Computed values

crystal	symmetry	case	theory	remark	result
Cd5STe4	R3m	+0.8% uniaxial strain along [1-100]	HSE	-	computed band gap 1.12 eV
Cd2Hg3S3Se2	Imm2	+2.4% biaxial strain in the (001) plane, other dimensions held	optB88-vdW	-	computed band gap 0.00 eV
Hf3C2	R-3m	-	r2SCAN+rVV10	-	density of states N(E) averaged over approximately E_F ± 0.2 eV 0.468 states/eV per atom
NaFe2IO6	R3	-	vdW-DF2	-	computed smallest direct gap 1.052 eV
VWGe4	C2/m	-	optB88-vdW	-	atomic volume 15.5 Å3/atom
NaLaAuSb	F-43m	-	PET-OMat-S (machine-learned potential)	-	longitudinal wave velocity of the polycrystalline aggregate 3.080 km/s; shear sound speed (polycrystalline) 1.558 km/s; Debye temperature from elastic constants 173.0 K
RbLuTe2	P63/mmc	-	GGA-PBEsol	without LO-TO splitting	top zone-centre optical mode 156 cm-1
Cs2TiSe3	Cmcm	+1% biaxial strain in the (010) plane	HSE	-	atomic volume 36.0 Å3/atom